Calculated properties

At the GAM level, Ga4Re3MnSi4 (I4mm) (uniaxial strain ∥ [110]: +3%) (remark: without LO-TO splitting) shows a highest optical phonon frequency at Γ of 492 1/cm.

According to vdW-DF2, H4GeNCl3 (R3) (at 0.5 GPa) (remark: without LO-TO splitting) has a highest optical phonon frequency at Γ of 3287 1/cm.

Experimentally, GeO2 (amorphous) has a refractive index of 1.607 (at 589 nm). At the HSE06+BSE level, beta-cristobalite-type germanium(IV) oxide (I-42d) shows a binding energy E_bind of the lowest momentum-direct exciton of 1.147 eV, an excitation energy of the lowest-lying bright excitonic state of 4.838 eV and an index of refraction at 589 nm (excitons included) of 1.733.

At the rVV10 level, NiIrCa2 (R3m) shows a formation energy from the elements of -0.27 eV per atom.

At the r²SCAN level, Au2RbPS4 (I222) shows a hole effective mass (harmonic mean over directions) of 0.697 m_0.

According to r²SCAN0, CdHgZn2S4 (I-4) has a calculated lowest direct band-gap energy E_dir of 2.962 eV.

At the r²SCAN+D3(BJ) level, 1T-stannic selenide ((0001) biaxial strain, ε = -1.5%) shows a strain energy E_s of 5.070 meV/atom and an average in-plane stress (σ_xx + σ_yy)/2 (tensile > 0) of -2.099 GPa.

At the r²SCAN level, Cd2ZnMgTe4 (Pm) shows a one-third of the trace of the high-frequency dielectric tensor of 6.754 and a directionally averaged long-wavelength refractive index of 2.599.